At the rMS-RPBEl level, the point defect Hf_{La} in La2Ir2Cu (C2/m) (1 in every 12 substituted) (remark: doubtful: it includes the strain energy of another functional's geometry) shows a substitutional energy of 0.26 eV.
According to HSE, the point defect Ir_{V} in zircon-type lutetium orthovanadate (1 in every 6 substituted) (remark: doubtful: it includes the strain energy of another functional's geometry) has a substitutional energy of 9.17 eV.
According to r²SCAN, the point defect In_{Sb} in Ca2Pd3Sb (P63/mmc) (1 in every 6 substituted) has a substitutional energy of 0.57 eV.
At the GGA-PBEsol level, the point defect N_{C} in Si3C (P-6m2) (1 in every 8 substituted) shows a substitutional energy of -0.38 eV.